First-principles data

According to rVV10, monoclinic Hf2TaVS4Se4 [C2/m] (remark: doubtful: the cell and its end members may not have kept one structure) has an energy of mixing from HfTaS2Se2 and HfVS2Se2 in the P2/m structure of -16.46 meV/atom.